crystal  symmetry  case  method  result
trigonal ordered Sn0.5Ge0.5Pb2  P3m1  -  DFT-r2SCAN  electronic DOS in a window of about ±0.4 eV centered on the Fermi energy 0.242 states/eV per atom; Hill-averaged shear modulus GH 11.56 GPa; Hill-averaged Young's modulus 31.21 GPa; single-crystal elastic constant C11 51.04 GPa; single-crystal elastic constant C12 23.08 GPa; single-crystal elastic constant C13 27.29 GPa
trigonal ZrSnSe3Te  P3m1  in the ZrPtSe3Te lattice  rVV10  electronic DOS in a window of about ±0.2 eV centered on the Fermi energy 0.289 states/eV per atom